DFT results

In₄Ga₃As₇ in P1, no. 1, neutral antisite gallium on the arsenic sublattice (Ga_As) (next to 1 Ga and 3 In), 28-atom host supercell, chemical potentials taken from the elemental phases
functional: AM05
remark: doubtful: it includes the strain energy of another functional's geometry
formation energy: 1.92 eV

In₂Al₃Sb₅ in R3m, no. 160
functional: MACE-MPA-0 (machine-learned potential)
V/N: 32.2 Å³ per atom

RuCo₃Ni₂ in Pmmm, no. 47, (110) facet, 8.1 Å slab
functional: r²SCAN
remark: doubtful
work function φ: 5.07 eV

L12 MnPt3 in Pm-3m, (111) surface, 4.5 Å film
functional: revPBE
electronic density of states near the Fermi level (within about 0.2 eV): 1.075 states/eV per atom
spin polarization P close to the Fermi level: 0.30 %
largest local spin magnetic moment μ_spin: 4.003 Bohr magnetons

Al₂CS in R3̄m, no. 166, (112̄0) facet, 9.6 Å slab
functional: GGA-PBE
electron affinity: 4.59 eV

Sn2PbGeSe4, sheet
functional: GGA-PBE
remark: doubtful
electron affinity: 3.22 eV

rhombohedral diantimony tritelluride, substitutional cadmium on the antimony site (Cd_Sb), 1/14 substitution
functional: PET-OMAD-S+D3(BJ) (machine-learned potential)
energy of substitution: -0.26 eV

costibite CoSbS in Pmn21, (100) surface, 9.1 Å film
functional: LDA
electronic density of states near the Fermi level (within about 0.2 eV): 0.723 states/eV per atom

Mn₂CoO₃ in Immm, no. 71, (001) facet, 4.5 Å slab
functional: GGA-PBE
remark: doubtful: it includes the strain energy of another functional's geometry
surface energy γ: 1.48 J/m^2

SnGeSb₂Te₃Se₂ in Cm, no. 8
functional: GGA-PBE
ρ: 5.684 g/cc
average nearest-neighbor distance: 2.798 Å
lattice parameter a: 13.71 Å
unit cell dimension b: 6.028 Å
unit-cell parameter c: 9.647 Å
lattice angle β of the conventional cell: 134.4 °

In₂AlAs₃ in Pm, no. 6
functional: HSE06@PBE
calculated bandgap energy: 0.97 eV

yttrium orthoniobate in P2/c, no. 13, (001) facet, 5.3 Å slab
functional: LDA
remark: doubtful: it includes the strain energy of another functional's geometry
surface energy γ: 1.39 J/m^2

SnTaVS6 in P312
functional: PBE+D3(BJ)
net spin moment: 0.13 μ_B/atom

pyrite palladium diselenide
functional: r²SCAN
electronic density of states near the Fermi level (within about 0.4 eV): 0.566 states/eV per atom

TiAuAg₂ in P4/mmm, no. 123, (110) facet, 9.5 Å slab
functional: GGA-PBE
remark: doubtful: it includes the strain energy of another functional's geometry
surface energy γ: 1.01 J/m^2

MoSeTe in P6̄m2, no. 187
functional: rVV10
lattice parameter a: 3.474 Å
unit-cell parameter c: 13.66 Å

ZrTiSi₄ in Amm2, no. 38, neutral silicon-site vacancy (V_Si) (site 1 of 4), simulation box of 30 atoms
functional: GGA-PBEsol
electronic density of states near the Fermi level (within about 0.4 eV): 0.303 states/eV per atom

Mg₄ZnO₅ in R3̄m, no. 166, substitutional silver on the magnesium site (Ag_Mg) (site 2 of 2), 1/16 substitution
functional: GGA-PBE
energy of substitution: 6.39 eV

Bi₃SbSe₃Te₃ in Cm, no. 8, 2D slab, 2-layer stack
functional: r²SCAN+D3(BJ)
effective mass of electrons: 0.12 mₑ

Si₂CGe in R3m, no. 160, neutral antisite germanium on the carbon sublattice (Ge_C), simulation box of 28 atoms
functional: LDA
average outward movement of the atoms coordinating the defect site: 0.346 Å
maximum host-atom displacement: 0.430 Å

Ta₃NbO₁₀ in Pm, no. 6
functional: LDA
remark: doubtful: it includes the strain energy of another functional's geometry
mixing enthalpy with respect to Pbam Ta₂O₅ and Pbam Nb₂O₅: 0.750 meV atom⁻¹

α-elemental bismuth, (112̄0) facet, 4.6 Å slab
functional: r²SCAN
electronic density of states near the Fermi level (within about 0.2 eV): 0.296 states/eV per atom

WMo in Cmmm, (010) surface, 9.0 Å film
functional: GGA-PBE
work function φ: 4.69 eV

InAg₃O₂ in R3̄m, no. 166, substitutional mercury on the indium site (Hg_In), 1/4 substitution
functional: GGA-PBE
energy of substitution: 0.63 eV